- In$_7$Al (Fm$\bar{3}$m), Mg atom occupying an In lattice site (next to 12 In), 1 in 28: HSE06 hybrid DFT (remark: doubtful) density of electronic states g(E) within roughly 0.4 eV on either side of the Fermi level 0.510 states/eV per atom
- Al$_3$P$_2$Sb (Imm2): DFT (PBEsol) calculated energy band gap 0.61 eV
- LiSrAs(010) surface (Pnma), 6.7 Å film: PBEsol+D3 VBM depth below vacuum 2.99 eV
- Cs2InBiI6 (R-3), (10-10) surface, 7.7 Å film: DFT-LDA VBM depth below vacuum 5.76 eV
- CaIrB (C2/m): r2SCAN meta-GGA lattice constant a 6.975 Å, b-axis length 8.902 Å, unit-cell edge length c 6.934 Å
- MgP$_2$ (P4$_3$2$_1$2), Sb atom occupying a P lattice site (site 1 of 2), 1 in 32: vdW-DF-cx calculated largest gap near E$_F$ 1.282 eV, calculated energy of the lowest unoccupied state relative to the highest occupied state 1.282 eV
- kotulskite (PdTe), Bi atom occupying a Te lattice site, 1 in 16: WC density of electronic states g(E) within roughly 0.4 eV on either side of the Fermi level 0.496 states/eV per atom
- Mn$_3$Co$_2$, (001) film, about 9 Å thick ({11-21} on the underlying hexagonal axes), with Ir for the outermost Co: BEEF-vdW (remark: doubtful) work function Φ 4.94 eV